Crystal, Case, Functional, Remark, Thermodynamically stable charge state for all Fermi levels in the GaAs gap [e]
"O monovacancy near the interface of Al₂O₃-capped, As-terminated GaAs(001)", "4.0 Å into the amorphous Al2O3 from interface 1, the upper As-terminated (001) face of GaAs against Al2O3, at a site bonded to 3 Al", r2SCAN meta-GGA, one site in one model; shallow levels aren't counted, 0.00